## triclinic KTlCu₂Br₃Cl (P1, #1)
DFT-HSE06 results
formation energy per atom: -1.02 eV/atom